Formula & Space group & System & Theory & Result \\
\hline
trigonal titanium tantalum aluminum carbide TiTaAlC & P-3m1, No. 164 & P-3m1 order with 0% unlike pairs & RPBE & electronic density of states near the Fermi level (within about 0.4 eV) 0.316 states/eV per atom \\
orthorhombic hafnium tantalum silicide HfTaSi & Pnma, No. 62 & on the lattice of HfMoSi & TPSS & calculated VBM–CBM gap 0.00 eV \\
trigonal Cs₄O₆SeW & P3, No. 143 & - & HSE06@PBE & calculated VBM–CBM gap 3.52 eV \\
tetragonal lanthanum manganese aluminum oxide La₂MnAlO₆ & P4/mmm, No. 123 & - & DFT (r2SCAN) & calculated VBM–CBM gap 0.00 eV \\